rev-vdW-DF2 gives CH on Ir(111) (remark: this method missed its lab check) a formation energy w.r.t. CH$_{4}$(g) + H$_{2}$(g) of 0.41 eV.
rev-vdW-DF2 predicts that Ti(CH3C(CH2)CH3)Cl3 adsorbed on Al-terminated Al3Ti(110) (remark: this method missed its lab check) has a formation energy (reference phases: Ti(s), CH$_{4}$(g), HCl(g), H$_{2}$(g)) of -2.73 eV.
r²SCAN gives self-trapped holes (a peroxide at charge +2) in amorphous In-Ga-Zn oxide (In:Ga:Zn = 5:1:6) (on atoms within a few Å of an O site at the top of the valence band, originally bonded to Zn at 1.87 Å, Zn at 1.87 Å, Zn at 1.93 Å, Fermi level at the conduction band minimum, against the perfect film) (remark: a learned potential made the glass; not checked against measurements, and a related check on crystals missed; one site in one model; the holes would rather be in the valence band) an energy required to form the defect in charge state +2 of 2.50 eV.
HSE06 predicts that F_O in a-In$_{2}$O$_{3}$ (averaged over sites, Fermi level at E$_{C}$, chemical potentials from ½F$_{2}$ and ½O$_{2}$) (remark: a learned potential made the glass; not checked against measurements; the sites that gave a value needn't be typical; some sites trap no further electrons; some of its traps are shallow in r2SCAN, and may ionise in a larger cell) has an energy required to form the defect in charge state -1 of 0.93 eV.